Simulation summary

Task: estimate the DFT-LDA result for Sr4AuCu3 (Pmm2).
Answer: density of states within about 0.2 eV of the Fermi level 0.521 states/eV per atom

Task: estimate the GGA-PBEsol result for ReCo2Si (Fm-3m) (in the MnCo2Si lattice).
Answer: density of states within about 0.2 eV of the Fermi level 1.571 states/eV per atom, mean Fermi velocity 2.025 10⁵ m/s, spin polarisation near the Fermi level -29.17 % and largest spin moment on one atom 0.375 μB

Task: estimate the SOGGA result for FePd8 (I4/mmm).
Answer: density of states within about 0.2 eV of the Fermi level 1.018 states/eV per atom, spin polarisation near the Fermi level -20.65 % and largest spin moment on one atom 3.288 μB

Q: What does r²SCAN give for MnPt7 (Cmmm) (+1.5% biaxial (001) strain at constant perpendicular cell length)?
A: The density of states within about 0.2 eV of the Fermi level is 1.042 states/eV per atom, the spin polarisation near the Fermi level is 11.47 % and the largest spin moment on one atom is 3.974 μB.